First-principles data

formula; space group; case; theory; remark; result
RuW; Pmma; keeping the WPt lattice; HSE06; without LO-TO splitting; highest zone-center phonon 180 cm-1
Pt2AlSi2; C2/m; -; r²SCAN+SOC; -; formation energy -0.5 eV/atom
TaZrCo4Si4; Cmmm; -0.8% biaxial strain parallel to (001); MS-B86bl; -; "density of states within about 0.2 eV of the Fermi level 0.396 states/eV per atom; energy relative to the unstrained cell 2.509 meV/atom; mean in-plane stress, positive in tension -3.833 GPa"
InBNAs; R3m; -; PET-OMat-S (machine-learned potential); -; "shear modulus (Hill average) 50.18 GPa; Young's modulus (Hill average) 130.5 GPa; elastic constant C11 201.4 GPa; elastic constant C12 63.75 GPa; elastic constant C13 50.12 GPa; elastic constant C33 250.1 GPa"
AuRb2H5; I4mm; -; r2SCAN; -; volume 20 Å³/atom
ZnCdSe2; Cm; -; r2SCAN; -; highest zone-centre vibration of the computed cell 207.5 cm⁻¹
In3GaP3As; Amm2; +2% biaxial strain in the (001) plane; SevenNet-0 (machine-learned potential); -; lowest optical phonon at the zone centre (negative if imaginary) 58.55 cm⁻¹
BaGa; R-3m; -; HSE06; -; volume 40 Å³/atom
AlB4N5; Imm2; +2% biaxial strain parallel to (001); r2SCAN; -; volume 7 Å³/atom
ScLiK2I2Br4; I4/m; -0.75% biaxial strain parallel to (110); r2SCAN; -; "energy relative to the unstrained cell 0.391 meV/atom; mean in-plane stress, positive in tension -0.265 GPa"
MoCs2F5; P4/mmm; (001) biaxial strain, ε∥ = +1.5%, ε⊥ = 0; HSE06; not the ground state; "largest spin moment on one atom 1.969 μB; energy relative to the unstrained cell 1.177 meV/atom; mean in-plane stress, positive in tension 0.502 GPa"
VTa4; R-3m; -; PBEsol; -; "lowest optical phonon at the zone centre (negative if imaginary) 112.0 cm⁻¹; resistivity from phonons at 300 K (in the basal plane) 23.78 μΩ cm; resistivity from phonons at 300 K (along c) 20.65 μΩ cm; electron-phonon coupling constant λ 0.987; electrons' mean free path at 300 K 2.559 nm"
AlPtRhMn; F-43m; keeping the MnCoPtAl lattice; HSE06; -; lowest optical phonon at the zone centre (negative if imaginary) 176.6 cm⁻¹
AlAgMo3Nb3; R3; -; PBEsol; without LO-TO splitting; highest zone-center phonon 315 cm-1
YAP (yttrium orthoaluminate); -; at 9 GPa; BEEF-vdW; -; calculated smallest direct gap 5.797 eV
PbSnAlLiO6; R3; -; r²SCAN-L; -; calculated band gap 1.4 eV
AuIr2ScB2; Cmmm; -; r2SCAN; -; "density 13.17 g/cm³; mean distance to the nearest neighbour 2.326 Å; lattice constant a 5.395 Å; lattice constant c 3.292 Å"
PbSi5C6; Pmm2; -; GFN1-xTB (tight binding); -; electron effective mass 0.40 m_e
CrB-type tungsten monoboride; -; -; LDA; -; "density of states within about 0.2 eV of the Fermi level 0.401 states/eV per atom; mean Fermi velocity 6.623 10⁵ m/s"
Sn3Rh4Nb4Sb; P-43m; -0.5% biaxial strain parallel to (111); r2SCAN; -; "density of states within about 0.4 eV of the Fermi level 0.872 states/eV per atom; energy relative to the unstrained cell 0.784 meV/atom; mean in-plane stress, positive in tension -1.317 GPa"
Zr2GeC; R-3m; -; LAK; -; "density of states within about 0.2 eV of the Fermi level 0.406 states/eV per atom; mean Fermi velocity 5.556 10⁵ m/s"
RuYP; P-62m; -; PET-OMat-S (machine-learned potential); -; formation energy -1.1 eV/atom
Sc2AgLiSe3Te; P1; -; PBEsol; -; formation energy -1.1 eV/atom
FeLaSr2O6; Fm-3m; -; PBEsol; not the ground state; "elastic constant C11 266.8 GPa; elastic constant C12 75.74 GPa; elastic constant C44 -29.23 GPa; largest spin moment on one atom 2.341 μB"